Computed values

Calculations on the reaction Si-C + CH3OH → Si-OCH3 + H-C of one molecule with one Si-C bond in amorphous SiBCN with 8 at.% H (Si28B24N54C8H10 model) (TS structure, single representative site, starting from Si-C length 1.9 Å, attacked Si coordination 2 N + 2 C, leaving C coordination 2 B + 2 Si, angles at C of 95, 115 and 130 deg to the bond) with r²SCAN+rVV10 (remark: the glass is a bond-switching model; other bonds change too; the attacked bond doesn't fully break) yield an imag. freq. (rest of host fixed) of 1349 cm-1, a Si–C distance (attacked atom to leaving atom) of 1.97 Å, an internuclear distance r between the attacked silicon and the oxygen of the attacking molecule of 2.56 Å, an internuclear distance r from the transferred H to the O of the attacking molecule of 1.36 Å and a distance between the leaving C and the transferred H of 1.46 Å.
Calculations on cleavage through a sheet of Hf on Mo sites in the (100) plane of Mo (Im-3m) (2.52 Hf per nm² or 1 per 4 primitive cells of the plane, neutral cell, cut between atomic planes 1.58 Å apart) with RPBE on rescaled r²SCAN geometries (remark: not checked against measurements; may be of another magnetic state) yield a change in rigid work of separation per Hf atom relative to the pure crystal of -0.77 eV, a maximum traction under rigid separation (estimated at the r2SCAN peak-traction opening) of 35.3 GPa and a relative change in maximum cleavage stress with respect to the pristine crystal, estimated at the separation where the r²SCAN traction peaks of -5.0 %.
With ωB97M-V/SMD//B3LYP-D4, we obtain for SiF3-Ge(GeH3)3 dissolved in water (prior to attack on the bond marked by the dash) a Wiberg bond index (WBI) for the Si-Ge bond to the departing group of 0.94, an IAO charge on the central Si atom of 1.72 e, an IAO charge on the leaving Ge of -0.24 e, a highest occupied MO energy of -9.524 eV and an ε_LUMO (orbital may be diffuse) of 0.900 eV.
With r²SCAN, we obtain for the O-S pair (O off-centre on a vacant Ir site and S off-centre on a vacant Ir site) in Ir (Fm-3m, No. 225) (supercell size: 108 sites) (remark: not checked against measurements; may include binding to the vacancies beside the guests; the two sharing one site, which wasn't tried, may be lower; only an order of magnitude, with no vibrational entropy) a log₁₀ Keq for the pairing reaction X + Y ⇌ XY at 100 °C (dilute limit, concentrations normalized per host atom) of 12.8 and a log₁₀ Keq for the pairing reaction X + Y ⇌ XY at 400 °C (dilute limit, concentrations normalized per host atom) of 7.1.
Calculations on interstitial O at the Al-terminated θ-CuAl2(001)/N-terminated WC-type TaN(0001) coincidence interface (minimum-energy interstitial site, 1 solute atom/1.08 nm², supercell matching 3:15 surface cells, rotation θ = 15°, ε(TaN) = 0.1%, -3.7%) with r²SCAN (remark: not checked against measurements; an idealized interface, with no sites tried inside the TaN) yield an E_seg relative to a bulk CuAl2 interstitial site (negative = bound) of -0.85 eV.
With RPBE//rev-vdW-DF2, we obtain for the reaction ZrCpCl2* → ZrCpCl* + Cl* on Al-terminated D023-ZrAl3(110) (remark: this method puts whole depositions too far uphill) a reaction energy with each species adsorbed separately of -0.31 eV.
Calculations on dissociation of adsorbed CH3NH2 into CH3NH* and H* on Al-terminated Ni2Al3(10-11) with rev-vdW-DF2 (remark: not checked against measurements) yield a reaction energy with each species adsorbed separately of -0.86 eV.
Calculations on the band of the antisymmetric Si-C stretch of CH3 bonded to Si (mixed with the rock of CH3 bonded to Si; one mode per cell) at the reacting site before the step O-SiMe3* + MgCp2 → O-Mg(C5H5)* + Si(C5H5)Me3 (earlier: SiMe3(NMe2) binds at O-H and loses NMe2 as HNMe2) on (101) surface of α-cristobalite SiO2 with 4.9 Q³ silanols/nm² (slab model with a cell area of 1.6 nm²) with rev-vdW-DF2 (remark: not checked against measurements; less sure, as it couples to atoms that were held) yield an IR intensity per cell with the field normal to the surface of 0.1 km/mol.
Calculations on interstitial Zr (Zr_i) diffusion in 3C-CSi (F-43m, No. 216) (path: the lowest for long-range travel, charge +2) with PBEsol (remark: a change of spin could lower the barrier; a rival form or path lies close; not checked against measurements) yield a lowest principal component of the activation elastic dipole tensor, transition state minus the orientation average of the ground state (positive if the crystal expands) of -4.7 eV, a middle eigenvalue of ΔP = P_saddle − ⟨P_ground state⟩, with ⟨ ⟩ the average over orientations (positive for lattice expansion) of 1.0 eV and a ΔP_max, largest principal elastic dipole of the transition state after subtracting the orientation-averaged ground-state dipole (positive for dilatation of the crystal) of 12.8 eV.
With HSE06 (partly with r²SCAN force constants) + T-matrix, we obtain for a Hf dopant on a Ga site in α-Ga2O3 (R-3c, No. 167) (in the q = +1 charge state) (remark: not checked against measurements; the defect's scattering is probably a little low; a charged defect's resonance can depend on the cell's size) a lowest resonant phonon-scattering frequency, sharp or broad, from the scattering phase shifts of 3.2 THz.
With HSE06//r²SCAN+rVV10, we obtain for the reaction O(surface) + H2S(g) → S(surface) + H2O(g) on initially bare MgO(100) after substitution of 8.5 O/nm² by S (in-plane supercell area: 1.41 nm2) (remark: not checked against measurements; a rebuilt layer, which a real surface needn't reach) a mean ΔE_rxn from zero up to this coverage of 0.67 eV and an avg. reaction energy, initial coverage 5.7 nm⁻², final coverage as stated of 0.84 eV.
With r²SCAN, we obtain for a Sb dopant on a N site in 2H-AlN (spin magnetic moments of 0 and 1 μB in charge states 0 and -1, respectively) (remark: one charge would lose its carrier to a band; such energies were too low in their lab check) a Franck-Condon photoionization energy for electron release from charge -1 of 1.29 eV and a vertical emission energy for radiative hole capture at charge state -1 of 3.61 eV.
With ωB97X-D3(BJ), we obtain for the gas-phase ligand exchange MoCp2Cl2 + AlH3 → MoHCpCl2 + AlH2Cp a d(Mo–H) of the new bond in the first product of 1.66 Å, a Mayer bond index for the Mo-H bond formed in the first product of 0.92, a net atomic charge of Mo in the first product by Hirshfeld partitioning of 0.49 e, a d(Al–C) of the new bond in the second product of 2.23 Å, a second-product Mayer bond order for the newly created Al–C bond of 1.88 and a Hirshfeld charge of the aluminum atom in the second product of 0.40 e.
With r²SCAN, we obtain for an In atom (with a share of the trapped electrons; neighbours O at 2.18, 2.22, 2.24 and 2.26 Å; nearest metal In at 2.94 Å; 1.61 Å from the defect) at an O vacancy (charge 0; the missing O was bonded to 3 In; nearest metals In at 1.6 Å, In at 1.8 Å, In at 2.3 Å, Ga at 3.6 Å and In at 3.8 Å) in amorphous In-Ga oxide (In:Ga = 3:1) (remark: such values missed their lab check, which had only other elements; a learned potential made the glass; the sign means little, as η is near 1) a ¹¹⁵In NQCC (C_Q) of -156 MHz and an EFG asymmetry parameter η of 0.95.
Calculations on the Si interstitial in ordered GeSe0.25S0.75 (P-1, No. 2) (alloy with ordered site occupancies) with r²SCAN+rVV10 yield a silicon Bader net charge at a total defect charge of +4 of 2.54 e, a silicon Bader net charge at a total defect charge of +2 of 1.90 e and a silicon Bader net charge at a total defect charge of -2 of 0.65 e.
Calculations on an In atom (bonded to 5 O and 1 H; to 6 O without the defect; 2.01 Å from the defect) at an O vacancy holding one H (charge +1; as H on metal; the missing O was bonded to 1 In and 2 Ga; nearest metals Ga at 2.0 Å, In at 2.1 Å, Ga at 3.0 Å, Ga at 3.1 Å and Ga at 3.6 Å) in amorphous In-Ga oxide (In:Ga = 1:5) with r²SCAN (remark: not checked against measurements; a learned potential made the glass; without the cell's charged background, about 0.2 eV higher per unit of positive charge; with the core hole its sign may differ) yield an initial-state chemical shift of the In 1s binding energy from its mean in the defect-free film of 0.79 eV and an initial-state contribution to the In 1s binding energy shift, referenced to the same atom with no defect present of 0.64 eV.
With PBEsol ΔSCF on r²SCAN+rVV10 geometries, we obtain for an F atom (bonded to Hf of the surface) of reacted XeF2 (split into Xe (with no bond to the surface) and 2 × F (on Hf)) on amorphous HfO2 bearing 6.7 fluorine atoms per square nanometer (at a coverage of 0.84/nm²) (remark: not checked against measurements; one small patch, and a learned potential made the glass; the surface is metastable, as it has a lower form; other products may be lower) a F 1s binding energy minus that of F bonded to Xe in gaseous XeF2 of -2.13 eV.
Calculations on the reaction Ni(Me-amd)* + H* → Ni* + HMe-amd* on Ni/Si-terminated NiSi(010) (axes b < a < c) (HMe-amd: N,N'-dimethylacetamidine, Me-amd: N,N'-dimethylacetamidinate) with rev-vdW-DF2 (remark: this method missed its lab check; the saddle is only one stage's, and another may be higher; DFT didn't follow the whole path) yield a reaction barrier referenced to the separately adsorbed reactants of 1.23 eV.
Calculations on an H on metal at an O vacancy holding one H (charge +1) in amorphous oxide with a metal composition of In:Ga:Zn = 1:2:1 with LAK on r²SCAN geometries (remark: such values missed their lab check, which had only other elements; a learned potential made the glass; some sites include a lasting rearrangement of the glass) yield a site-averaged ²H quadrupolar coupling magnitude abs(C_Q) over 7 sites bonded to 1 In and 1 Ga of 0.076 MHz and a site-averaged ²H quadrupolar coupling magnitude abs(C_Q) over 3 sites bonded to 1 In and 1 Zn of 0.055 MHz.
Calculations on Rh(acac)3 on Rh(211) with 10.1 preadsorbed H atoms per nm² (1.78 nm² cell, acac: acetylacetonate) with rev-vdW-DF2 (remark: this method missed its lab check on clean surfaces) yield an adsorption energy (negative values indicate binding) of -2.13 eV and a ΔE_ads relative to the clean surface (positive = weaker adsorption) of 0.69 eV.
With LC-ωPBE-D3(BJ)/SMD//B3LYP-D4 with no outer waters and a literature proton hydration energy, we obtain for the reaction [MoO2(C3H3O4)2(H2O)](aq) ⇌ [MoO2(C3H2O4)(C3H3O4)(H2O)]⁻(aq) + H⁺(aq) (ligand, in any protonation state: malonate) (remark: the same calculation in ωB97M-V/SMD missed its lab check; the method's mean absolute error on like measurements is 4.1 log units) a −log₁₀ Ka (T = 25 °C) of -2.4.
Calculations on vacancy-compensated 12.5 cation% Y-doped HfO2 in the polar Pca21 structure (3.12% of O sites vacant, dopants grouped on neighbouring cation sites) (stress-free Hf28Y4O62 supercell, uniform polarization switching with interchange of the polar and nonpolar layers) with r²SCAN+rVV10 (remark: not checked against measurements) yield an energy barrier for polarization reversal of 57.1 meV per formula unit, a total energy change on polarization reversal with the dopant configuration frozen of 44.8 meV per formula unit and a ½ΔP on switching, c-axis component of 42.5 μC/cm².
With HSE06 ΔSCF on r²SCAN+rVV10 geometries, we obtain for a C atom (in C2H3O2; bonded to 2 O and C) of the adsorbed product of the step OH* + AcOH → OAc* + H2O on hydroxylated bixbyite In2O3(111) surface with 3.4 bridging OH groups per nm² (at a coverage of 0.56/nm²) (remark: the product may have lower forms; less sure, as electrons probably drifted into a level that the hole pulls down) a C 1s binding energy (referenced to the vacuum level of the adsorbate-free surface, calibrated to one measured line) of 293.28 eV.
With r²SCAN+rVV10, we obtain for the reaction GeCl4(g) → GeCl3* + Cl* (dissociative adsorption) at neighbouring atoms of two dimers in one row (bare Si and bare Si) on otherwise H-saturated Si(001)(2×1) (2.36 nm² simulation cell) a ZPE shift of the forward reaction barrier, from the adsorbed state of -0.01 eV, a zero-point correction to ETS, with the separated reactants as the zero of energy of 0.00 eV, a zero-point energy correction to the adsorption energy before reaction of 0.01 eV and a zero-point vibrational contribution to the energy of reaction, with the separated reactants as the zero of energy and the product as the final state of 0.03 eV.
Calculations on a neutral As atom on N's site in H-covered GaN(0001) surface (H coverage of 3/4 monolayer, surface supercell of 1.05 nm²) with RPBE//r²SCAN+rVV10 (remark: r2SCAN+rVV10 missed its lab check) yield a subsurface segregation energy from layer 6 to layer 2, negative if favored of -1.49 eV.
Calculations on Ca migration by the vacancy mechanism in cubic Y2O3 (Ia-3) (path: the lowest for long-range travel, on Y's site, paired with a vacancy of Y, charge -4) with PBEsol (remark: the pair may not be bound; a rival form or path lies close; not checked against measurements) yield a lowest principal component of the activation elastic dipole tensor, transition state minus the orientation average of the ground state (positive if the crystal expands) of -8.3 eV, a middle eigenvalue of ΔP = P_saddle − ⟨P_ground state⟩, with ⟨ ⟩ the average over orientations (positive for lattice expansion) of -0.3 eV and a ΔP_max, largest principal elastic dipole of the transition state after subtracting the orientation-averaged ground-state dipole (positive for dilatation of the crystal) of 4.9 eV.
Calculations on SiH2CH3 at Ni-terminated Ni2Si(100) (δ phase, b < a < c axis convention) precovered by 7.6 CH3 per nm² (periodic surface cell of 1.05 square nanometres) with rev-vdW-DF2 (remark: this method missed its lab check on clean surfaces; the surface itself rearranges; the layer rearranges into a higher form than its reference, and a lower one may exist; the search may have missed a lower arrangement of the layer) yield a formation energy E_f with respect to gaseous CH4, SiH4 and H2 of 0.25 eV and a ΔE_ads relative to the clean surface (positive = weaker adsorption) of 1.99 eV.
With RPBE//rev-vdW-DF2, we obtain for CH2CH2OH adsorbed on the (0001) surface of Ru precovered with 3.1 Me-amd per nm² (1.59 nm² cell, Me-amd: N,N'-dimethylacetamidinate) (remark: the same calculation in rev-vdW-DF2 missed its lab check on clean surfaces; the clean surface's cell may differ in width) a ΔE_ads relative to the clean surface (positive = weaker adsorption) of 1.87 eV.
Calculations on the reaction ZnEt* → Zn* + Et* (further dissociation; following ZnEt2 → ZnEt* + Et*; the grafted Zn is bonded to one O of the surface) on bare monoclinic ZrO2(-111) (1.33 nm² cell) with RPBE//r²SCAN+rVV10 (remark: not checked against measurements) yield a reaction energy of 2.59 eV.
With r²SCAN, we obtain for a defect pair of a Sr dopant on a La site and a missing O atom in hexagonal La2O3 (P-3m1, No. 164) (+1 charge state, on the oxygen site with 4 lanthanum neighbors between 2.37 and 2.45 Å) a Bader effective charge of an individual O atom at a distance of 4.8 Å from the defect center of -1.37 e, a Bader effective charge of an individual La atom at a distance of 5.0 Å from the defect center of 2.08 e and a q_Bader(O) averaged over 3 atoms 5.7 Å from the defect center of -1.42 e.
Calculations on an O atom (of a hydroxyl; neighbours Zn at 1.98 Å (which has 3 O), Zn at 2.00 Å (4 O); H at 0.977 Å; 0.98 Å from the defect) at interstitial H (charge -1; as a hydroxyl; nearest metals Zn at 2.2 Å, Zn at 2.5 Å, Ga at 2.5 Å, Ga at 2.7 Å and Ga at 2.7 Å) in a-GaZnO (Ga:Zn = 2:1) with LAK on r²SCAN geometries (remark: such values missed their lab check; a learned potential made the glass; the structure isn't a minimum in HSE06; metals trap two of the electrons; includes a lasting rearrangement of the glass) yield a ¹⁷O quadrupolar coupling constant C_Q of -6.37 MHz and an EFG asymmetry parameter η of 0.51.
Calculations on a single Zn adatom on W(211) with transition-state theory on r²SCAN+rVV10 with PBEsol's prefactor (remark: this method missed its lab check on barriers; the program warned about an electronic state; the slab's magnetism may be an artefact) yield a hopping rate per path in the easiest direction at 25 °C of 3.2e+06 s⁻¹, a hopping rate per path in the easiest direction at 100 °C of 4.8e+07 s⁻¹, a hopping rate per path in the easiest direction at 250 °C of 1.1e+09 s⁻¹ and a hopping rate per path in the easiest direction at 400 °C of 5.8e+09 s⁻¹.